Simulation summary

Os$_2$Co$_3$Ge in No. 164, on the lattice of Fe2Co3Ge
functional: SCAN
calculated band gap: 0.00 eV

OF$_2$ in No. 62, at 2 GPa
functional: HSEsol
calculated band gap: 5.04 eV

MgV$_2$O$_5$ in No. 63, at 9 GPa
functional: GGA-PBEsol
calculated band gap: 0.47 eV

Al6Te7Se in Pm
functional: MS2
calculated band gap: 0.00 eV